r2SCAN predicts that Zr4Ni2Al5 (space group P2/m) has a V/N of 17.7 Å3/atom.